{"compound": "Sc2SeTeS", "system": "sheet", "method": "LAK", "remark": "doubtful: it includes the strain energy of another functional's geometry", "formation energy per atom [eV/atom]": -1.62}